Computed values

Task: estimate the ωB97X-D3(BJ) result for the gas-phase oxidative addition Rh(acac)(cod) + N2H4 → Rh(acac)(NH2)2(cod) (acac: acetylacetonate, cod: 1,5-cyclooctadiene).
Answer: Hirshfeld charge of Rh in the first reactant 0.34 e, length of the N-N bond of the second reactant that undergoes reaction 1.42 Å, N-N Mayer bond order (reacting bond, second reactant) 1.08 and partial atomic charge (Hirshfeld) on the reacting nitrogen of the second reactant -0.23 e

Task: estimate the HISS result for an O interstitial near the Al2SiO5/GaN(0001) interface (0.4 Å into the amorphous Al2SiO5 from interface 2, the N face, (000-1), of GaN against Al2SiO5, bonded to 1 H + 1 N at charge 0, bonded to 2 Al at charge -2, Fermi level at the VBM of GaN, against O2 molecules) (remark: one site in one model; includes a wider rearrangement of the stack; the defect moves or rebonds away from this site; not checked against measurements).
Answer: ΔHf (q = -1) 1.16 eV

Task: estimate the hybrid DFT (HSE06) result for a vacant In site near the interface of HfO2 with In-terminated InAs(001) (3.5 Å into the InAs from interface 2, the lower cation-terminated (001) face of InAs against HfO2, at a site bonded to 4 As) (remark: one site in one model).
Answer: net spin magnetic moment in charge state -2 1 μ_B, minimum As–As distance across the vacancy (q = -2) 3.54 Å and largest atomic Hirshfeld spin population, on As, charge state -2 0.73 μ_B

Task: estimate the DLPNO-CCSD(T)/CBS//B3LYP-D4 plus ωB97M-V/SMD solvation result for the aqueous reaction with reactants Br2 and AlCl2(SbH2)(H2O) and products SbH2Br and AlBrCl2(H2O) (un-ionized molecules at 1 M in pure water, without explicit solvation) (remark: checked against only a few measurements).
Answer: Gibbs free energy of reaction at 25 °C -293.9 kJ mol⁻¹